Simulation summary

At the r²SCAN+rVV10 shifted to the HSE06 gap level, C₇H₅Cl₂NO [Cc, monoclinic] shows a photon energy at which the direct absorption coefficient reaches 1 μm⁻¹ of 4.79 eV, a calculated absorption onset relative to the band gap of 0.16 eV, a photon energy at which the direct absorption coefficient reaches 10 μm⁻¹ of 4.79 eV, an α at 589 nm (direct transitions only) of 0.00 per μm and a theoretical maximum power conversion efficiency of a 0.5 μm thick solar cell from direct absorption of 0.0 %.
At the r²SCAN shifted to the HSE06 gap with spin–orbit coupling level, Sr₃BiRhO₆ (strontium bismuth rhodium oxide) [R-3c, rhombohedral] shows a photon energy at which the direct absorption coefficient reaches 1 μm⁻¹ of 2.76 eV, a calculated absorption onset relative to the band gap of 0.03 eV, a photon energy at which the direct absorption coefficient reaches 10 μm⁻¹ of 2.96 eV, an α at 589 nm (direct transitions only) of 0.00 per μm and a theoretical maximum power conversion efficiency of a 0.5 μm thick solar cell from direct absorption of 7.6 %.
At the r²SCAN shifted to the HSE06 gap level, Sr₄PtO₆ (strontium platinum oxide) [R-3c, rhombohedral] shows a photon energy at which the direct absorption coefficient reaches 1 μm⁻¹ of 4.14 eV, a calculated absorption onset relative to the band gap of 0.18 eV, a photon energy at which the direct absorption coefficient reaches 10 μm⁻¹ of 4.44 eV, an α at 589 nm (direct transitions only) of 0.00 per μm and a theoretical maximum power conversion efficiency of a 0.5 μm thick solar cell from direct absorption of 0.0 %.
At the r²SCAN+U shifted to the HSE06 gap level, MgCrF4 [C2/c] shows a photon energy at which the direct absorption coefficient reaches 1 μm⁻¹ of 4.84 eV, a calculated absorption onset relative to the band gap of 0.30 eV, a photon energy at which the direct absorption coefficient reaches 10 μm⁻¹ of 9.18 eV, an α at 589 nm (direct transitions only) of 0.00 per μm and a theoretical maximum power conversion efficiency of a 0.5 μm thick solar cell from direct absorption of 0.0 %.
According to r²SCAN+rVV10 shifted to the HSE06 gap, Cs3KAu6S5 [P31m] has a photon energy at which the direct absorption coefficient reaches 1 μm⁻¹ of 3.42 eV, a calculated absorption onset relative to the band gap of 0.37 eV, a photon energy at which the direct absorption coefficient reaches 10 μm⁻¹ of 3.97 eV, an α at 589 nm (direct transitions only) of 0.00 per μm and a theoretical maximum power conversion efficiency of a 0.5 μm thick solar cell from direct absorption of 2.1 %.
According to r²SCAN+rVV10 shifted to the HSE06 gap, KCuMgSe₂ (potassium copper magnesium selenide) [P2/c, monoclinic] has a photon energy at which the direct absorption coefficient reaches 1 μm⁻¹ of 3.45 eV, a calculated absorption onset relative to the band gap of 0.23 eV, a photon energy at which the direct absorption coefficient reaches 10 μm⁻¹ of 4.14 eV, an α at 589 nm (direct transitions only) of 0.00 per μm and a theoretical maximum power conversion efficiency of a 0.5 μm thick solar cell from direct absorption of 1.5 %.
At the r²SCAN+rVV10 shifted to the HSE06 gap level, C₂H₁₀N₂O₈P₂Zn₂ [C2/c, monoclinic] shows a photon energy at which the direct absorption coefficient reaches 1 μm⁻¹ of 6.92 eV, a calculated absorption onset relative to the band gap of 0.60 eV, a photon energy at which the direct absorption coefficient reaches 10 μm⁻¹ of 7.73 eV, an α at 589 nm (direct transitions only) of 0.00 per μm and a theoretical maximum power conversion efficiency of a 0.5 μm thick solar cell from direct absorption of 0.0 %.
At the r²SCAN+rVV10 shifted to the HSE06 gap level, C24H34Cl2N4NiO4P2S4 [P-1] shows a photon energy at which the direct absorption coefficient reaches 1 μm⁻¹ of 4.97 eV, a calculated absorption onset relative to the band gap of 1.12 eV, a photon energy at which the direct absorption coefficient reaches 10 μm⁻¹ of 5.20 eV, an α at 589 nm (direct transitions only) of 0.00 per μm and a theoretical maximum power conversion efficiency of a 0.5 μm thick solar cell from direct absorption of 0.0 %.